amorphous In-Ga-Zn-O (In:Ga:Zn = 10:1:1), H atom (of a hydroxyl; nearest O at 0.974 and 2.29 Å; its O has In at 2.24 Å (which has 6 O), In at 2.28 Å (6 O), In at 2.36 Å (6 O)) at interstitial H (charge +1; as a hydroxyl; nearest metals In at 2.5 Å, In at 2.6 Å, In at 2.7 Å, In at 2.9 Å and In at 3.1 Å); HSE06 on r2SCAN geometries (remark: such values missed their lab check, which had only other elements; a learned potential made the glass; includes a lasting rearrangement of the glass); quadrupole coupling C_Q of ²H 0.278 MHz; field-gradient asymmetry η 0.03
amorphous In-Ga-Zn-O (In:Ga:Zn = 5:1:3), H atom (neighbours In at 1.96 Å (which has 5 O), In at 1.99 Å (5 O); nearest O at 2.81 and 2.82 Å) at an O vacancy holding two H (charge +2; as one H on metal and a hydroxyl; the missing O was bonded to 2 In and 1 Zn; nearest metals In at 2.0 Å, In at 2.1 Å, Zn at 2.3 Å, In at 3.2 Å and Zn at 3.3 Å); HSE06 on r2SCAN geometries (remark: such values missed their lab check, which had only other elements; a learned potential made the glass); quadrupole coupling C_Q of ²H 0.048 MHz; field-gradient asymmetry η 0.27
amorphous In-Ga-Zn-O (In:Ga:Zn = 1:2:1), H atom (neighbours Ga at 1.74 Å (which has 3 O), In at 1.90 Å (5 O); nearest O at 2.46 and 2.52 Å) at an O vacancy holding one H (charge +1; as H on metal; the missing O was bonded to 1 In and 2 Ga; nearest metals Ga at 1.9 Å, In at 2.0 Å, Ga at 2.9 Å, In at 3.1 Å and Zn at 3.3 Å); LAK on r2SCAN geometries (remark: such values missed their lab check, which had only other elements; a learned potential made the glass; includes a lasting rearrangement of the glass); quadrupole coupling C_Q of ²H 0.077 MHz; field-gradient asymmetry η 0.02
amorphous InGaZnO4, H atom (neighbours Ga at 1.56 Å (which has 4 O); nearest O at 2.62 and 2.68 Å) at an O vacancy holding one H (charge -1; as H on metal; the missing O was bonded to 1 In and 3 Ga; nearest metals Ga at 2.0 Å, Ga at 2.2 Å, Ga at 2.5 Å, In at 2.5 Å and In at 2.9 Å); HSE06 on r2SCAN geometries (remark: such values missed their lab check, which had only other elements; a learned potential made the glass; metals trap two of the electrons, and in HSE06 such forms are almost never as stable as charge +1); quadrupole coupling C_Q of ²H 0.075 MHz; field-gradient asymmetry η 0.04
amorphous In-Ga-Zn-O (In:Ga:Zn = 3:1:1), H atom (of a hydroxyl; nearest O at 0.977 and 2.07 Å; its O has Zn at 2.11 Å (which has 4 O), In at 2.26 Å (6 O), In at 2.28 Å (5 O)) at interstitial H (charge +1; as a hydroxyl; nearest metals In at 2.6 Å, In at 2.7 Å, Zn at 2.9 Å, In at 2.9 Å and In at 3.1 Å); HSE06 on r2SCAN geometries (remark: such values missed their lab check, which had only other elements; a learned potential made the glass); quadrupole coupling C_Q of ²H 0.263 MHz; field-gradient asymmetry η 0.07
amorphous Ga2O3, H atom (of a hydroxyl; nearest O at 0.979 and 1.99 Å; its O has Ga at 1.96 Å (which has 4 O), Ga at 2.15 Å (6 O), Ga at 2.25 Å (5 O)) at interstitial H (charge +1; as a hydroxyl; nearest metals Ga at 2.5 Å, Ga at 2.7 Å, Ga at 2.8 Å, Ga at 2.8 Å and Ga at 2.8 Å); HSE06 on r2SCAN geometries (remark: such values missed their lab check, which had only other elements; a learned potential made the glass); quadrupole coupling C_Q of ²H 0.255 MHz; field-gradient asymmetry η 0.03
amorphous indium gallium oxide with an atomic In:Ga ratio of 2:1, H atom (of a hydroxyl; nearest O at 1.006 and 1.70 Å; its O has Ga at 1.97 Å (which has 4 O), In at 2.32 Å (4 O), In at 2.41 Å (6 O)) at interstitial H (charge -1; as a hydroxyl; nearest metals Ga at 2.4 Å, In at 2.4 Å, Ga at 2.4 Å, In at 2.7 Å and Ga at 2.7 Å); HSE06 on r2SCAN geometries (remark: such values missed their lab check, which had only other elements; a learned potential made the glass; the structure isn't a minimum in HSE06; metals trap two of the electrons, and in HSE06 such forms are almost never as stable as charge +1); quadrupole coupling C_Q of ²H 0.181 MHz; field-gradient asymmetry η 0.07
amorphous In-Ga-Zn-O (In:Ga:Zn = 3:1:2), H atom (of a hydroxyl; nearest O at 0.988 and 1.65 Å; its O has Ga at 1.92 Å (which has 5 O), Zn at 1.94 Å (5 O)) at an O vacancy holding two H (charge +2; as one H on metal and a hydroxyl; the missing O was bonded to 2 In and 1 Ga; nearest metals In at 2.1 Å, In at 2.4 Å, Ga at 2.4 Å, Ga at 3.2 Å and Zn at 3.5 Å); HSE06 on r2SCAN geometries (remark: such values missed their lab check, which had only other elements; a learned potential made the glass); quadrupole coupling C_Q of ²H 0.215 MHz; field-gradient asymmetry η 0.03
amorphous In-Ga-Zn oxide (In:Ga:Zn = 2:1:1), H atom (of a hydroxyl; nearest O at 0.996 and 1.68 Å; its O has Zn at 2.02 Å (which has 4 O), Zn at 2.09 Å (5 O), In at 2.17 Å (6 O)) at interstitial H (charge +1; as a hydroxyl; nearest metals Zn at 2.4 Å, In at 2.6 Å, Zn at 2.6 Å, Ga at 2.7 Å and In at 2.8 Å); r²SCAN (remark: such values missed their lab check, which had only other elements; a learned potential made the glass; includes a lasting rearrangement of the glass); quadrupole coupling C_Q of ²H 0.199 MHz; field-gradient asymmetry η 0.03
amorphous In-Ga-Zn-O (In:Ga:Zn = 1:1:2), H atom (neighbours Zn at 1.66 Å (which has 3 O), Zn at 1.83 Å (4 O); nearest O at 2.42 and 2.60 Å) at interstitial H (charge -1; as H on metal; nearest metals Zn at 1.7 Å, Zn at 1.8 Å, Ga at 2.2 Å, Zn at 2.9 Å and Zn at 3.1 Å); LAK on r2SCAN geometries (remark: such values missed their lab check, which had only other elements; a learned potential made the glass; usually not the lowest form at this charge; includes a lasting rearrangement of the glass); quadrupole coupling C_Q of ²H 0.032 MHz; field-gradient asymmetry η 0.81
amorphous indium zinc oxide with an atomic In:Zn ratio of 1:5, H atom (neighbours Zn at 1.71 Å (which has 3 O), Zn at 1.76 Å (3 O); nearest O at 2.90 and 2.98 Å) at an O vacancy holding one H (charge -1; as H on metal; the missing O was bonded to 4 Zn; nearest metals Zn at 1.8 Å, Zn at 1.9 Å, Zn at 2.4 Å, Zn at 2.6 Å and Zn at 3.2 Å); LAK on r2SCAN geometries (remark: such values missed their lab check, which had only other elements; a learned potential made the glass; it may ionize in a larger cell; metals trap two of the electrons, and in HSE06 such forms are almost never as stable as charge +1); quadrupole coupling C_Q of ²H 0.050 MHz; field-gradient asymmetry η 0.51
amorphous In2O3, H atom (of a hydroxyl; nearest O at 0.986 and 1.91 Å; its O has In at 2.23 Å (which has 6 O), In at 2.28 Å (6 O), In at 2.29 Å (6 O)) at interstitial H (charge +1; as a hydroxyl; nearest metals In at 2.9 Å, In at 2.9 Å, In at 2.9 Å, In at 3.1 Å and In at 3.1 Å); r²SCAN (remark: such values missed their lab check, which had only other elements; a learned potential made the glass); quadrupole coupling C_Q of ²H 0.233 MHz; field-gradient asymmetry η 0.02
amorphous In-Ga-Zn-O (In:Ga:Zn = 2:1:2), H atom (neighbours Zn at 1.61 Å (which has 3 O), In at 2.17 Å (5 O); nearest O at 2.56 and 2.88 Å) at an O vacancy holding two H (charge +2; as one H on metal and a hydroxyl; the missing O was bonded to 2 In, 1 Ga and 1 Zn; nearest metals Zn at 1.9 Å, In at 2.2 Å, Ga at 2.4 Å, In at 2.6 Å and Zn at 3.2 Å); r²SCAN (remark: such values missed their lab check, which had only other elements; a learned potential made the glass); quadrupole coupling C_Q of ²H 0.063 MHz; field-gradient asymmetry η 0.10
amorphous indium gallium oxide with an atomic In:Ga ratio of 1:1, H atom (of a hydroxyl; nearest O at 0.981 and 1.78 Å; its O has In at 2.18 Å (which has 6 O), In at 2.19 Å (6 O)) at interstitial H (charge +1; as a hydroxyl; nearest metals In at 2.7 Å, In at 2.7 Å, In at 2.7 Å, Ga at 3.0 Å and In at 3.3 Å); r²SCAN (remark: such values missed their lab check, which had only other elements; a learned potential made the glass); quadrupole coupling C_Q of ²H 0.245 MHz; field-gradient asymmetry η 0.01
amorphous Ga-Zn oxide (Ga:Zn = 5:1), H atom (of a hydroxyl; nearest O at 0.975 and 2.02 Å; its O has Ga at 1.88 Å (which has 4 O), Ga at 2.00 Å (5 O)) at interstitial H (charge -1; as a hydroxyl; nearest metals Ga at 2.4 Å, Ga at 2.6 Å, Ga at 2.6 Å, Ga at 2.8 Å and Zn at 2.8 Å); LAK on r2SCAN geometries (remark: such values missed their lab check, which had only other elements; a learned potential made the glass; it may ionize in a larger cell; metals trap two of the electrons, and in HSE06 such forms are almost never as stable as charge +1; includes a lasting rearrangement of the glass); quadrupole coupling C_Q of ²H 0.262 MHz; field-gradient asymmetry η 0.09
amorphous indium zinc oxide with an atomic In:Zn ratio of 2:1, H atom (of a hydroxyl; nearest O at 1.000 and 1.66 Å; its O has In at 2.19 Å (which has 7 O), In at 2.29 Å (4 O), In at 2.43 Å (5 O)) at interstitial H (charge -1; as a hydroxyl; nearest metals In at 2.5 Å, Zn at 2.6 Å, In at 2.7 Å, In at 2.9 Å and In at 2.9 Å); LAK on r2SCAN geometries (remark: such values missed their lab check, which had only other elements; a learned potential made the glass; it may ionize in a larger cell; metals trap two of the electrons, and in HSE06 such forms are almost never as stable as charge +1; includes a lasting rearrangement of the glass); quadrupole coupling C_Q of ²H 0.194 MHz; field-gradient asymmetry η 0.03
amorphous In-Ga-Zn-O (In:Ga:Zn = 1:3:2), H atom (neighbours Zn at 1.87 Å (which has 3 O), In at 1.95 Å (5 O); nearest O at 2.68 and 2.70 Å) at interstitial H (charge -1; as H on metal; nearest metals Zn at 1.9 Å, In at 1.9 Å, Ga at 2.6 Å, In at 2.8 Å and Zn at 2.8 Å); r²SCAN (remark: such values missed their lab check, which had only other elements; a learned potential made the glass; usually not the lowest form at this charge; includes a lasting rearrangement of the glass); quadrupole coupling C_Q of ²H 0.037 MHz; field-gradient asymmetry η 0.02
amorphous In-Ga-Zn-O (In:Ga:Zn = 2:3:1), H atom (of a hydroxyl; nearest O at 0.985 and 1.66 Å; its O has Zn at 2.02 Å (which has 5 O), In at 2.29 Å (5 O), In at 2.34 Å (4 O)) at interstitial H (charge -1; as a hydroxyl; nearest metals Zn at 2.4 Å, In at 2.5 Å, In at 2.5 Å, In at 2.6 Å and In at 2.9 Å); LAK on r2SCAN geometries (remark: such values missed their lab check, which had only other elements; a learned potential made the glass; metals trap two of the electrons, and in HSE06 such forms are almost never as stable as charge +1; includes a lasting rearrangement of the glass); quadrupole coupling C_Q of ²H 0.220 MHz; field-gradient asymmetry η 0.01
amorphous gallium zinc oxide with an atomic Ga:Zn ratio of 1:5, H atom (neighbours Ga at 1.64 Å (which has 3 O), Zn at 1.79 Å (3 O); nearest O at 2.73 and 2.77 Å) at an O vacancy holding one H (charge +1; as H on metal; the missing O was bonded to 1 Ga and 2 Zn; nearest metals Ga at 1.9 Å, Zn at 2.0 Å, Zn at 2.6 Å, Zn at 2.8 Å and Zn at 2.9 Å); r²SCAN (remark: such values missed their lab check, which had only other elements; a learned potential made the glass; includes a lasting rearrangement of the glass); quadrupole coupling C_Q of ²H 0.074 MHz; field-gradient asymmetry η 0.20
amorphous In-Ga-Zn-O (In:Ga:Zn = 2:2:1), H atom (of a hydroxyl; nearest O at 0.977 and 1.77 Å; its O has Zn at 1.99 Å (which has 4 O), Ga at 2.05 Å (5 O), In at 2.24 Å (4 O)) at interstitial H (charge -1; as a hydroxyl; nearest metals Ga at 2.3 Å, In at 2.4 Å, In at 2.4 Å, Zn at 2.5 Å and Ga at 2.5 Å); HSE06 on r2SCAN geometries (remark: such values missed their lab check, which had only other elements; a learned potential made the glass; it may ionize in a larger cell; metals trap two of the electrons, and in HSE06 such forms are almost never as stable as charge +1); quadrupole coupling C_Q of ²H 0.240 MHz; field-gradient asymmetry η 0.05
amorphous indium zinc oxide with an atomic In:Zn ratio of 1:2, H atom (neighbours Zn at 1.63 Å (which has 3 O), Zn at 1.84 Å (4 O); nearest O at 2.54 and 2.68 Å) at interstitial H (charge -1; as H on metal; nearest metals Zn at 1.6 Å, Zn at 1.8 Å, Zn at 2.3 Å, Zn at 3.1 Å and In at 3.3 Å); HSE06 on r2SCAN geometries (remark: such values missed their lab check, which had only other elements; a learned potential made the glass; usually not the lowest form at this charge; includes a lasting rearrangement of the glass); quadrupole coupling C_Q of ²H 0.054 MHz; field-gradient asymmetry η 0.35
amorphous indium gallium oxide with an atomic In:Ga ratio of 3:1, H atom (of a hydroxyl; nearest O at 1.003 and 1.68 Å; its O has In at 2.13 Å (which has 6 O), In at 2.27 Å (6 O), In at 2.30 Å (6 O)) at interstitial H (charge +1; as a hydroxyl; nearest metals In at 2.5 Å, In at 2.7 Å, In at 2.7 Å, In at 2.9 Å and In at 3.0 Å); r²SCAN (remark: such values missed their lab check, which had only other elements; a learned potential made the glass; includes a lasting rearrangement of the glass); quadrupole coupling C_Q of ²H 0.187 MHz; field-gradient asymmetry η 0.05